| crystal | space group | functional | remark | formation energy [eV per atom] |
|---|---|---|---|---|
| Ag$_{2}$FeBr$_{4}$ | #65 | r²SCAN-L | - | -0.60 |
| tetragonal BeAg2TiSe4 | I-4, no. 82 | PET-OMat-S (machine-learned potential) | - | -0.59 |
| Ca$_{2}$Cu | #139 | TM | - | 0.07 |
| AgCd$_{2}$GaSe$_{2}$S$_{2}$ | #42 | vdW-DF3-opt2 | - | -0.58 |
| CaZn$_{3}$S$_{2}$Se$_{2}$ | #160 | HSE06 | - | -1.09 |
| PtPd$_{3}$ | #166 | RPA@PBEsol | doubtful: it includes the strain energy of another functional's geometry | 0.00 |
| Sc2Te3 | R-3c | PET-MAD-S 1.6 (machine-learned potential) | - | -1.43 |
| CdInSbSe | R3m | PET-OMAD-S (machine-learned potential) | - | -0.29 |